Within PBE0-D3(BJ)//ωB97X-D3(BJ), gaseous Te(NEtMe)2 (name: bis(ethylmethylamido)tellurium) (remark: not checked against measurements; the ion is at best metastable) is found to have an adiabatic IP of 6.82 eV.